Computed values

Calculations on OF₂ in #41 with HSE06+D3 yield a net spin moment of 0.00 μB/atom. With r²SCAN with the coupling to phonons, we obtain for YCBr in #12 an electronic heat capacity coefficient calculated with r2SCAN, after any correction for spin-orbit interaction of 2.98 mJ/(mol K²).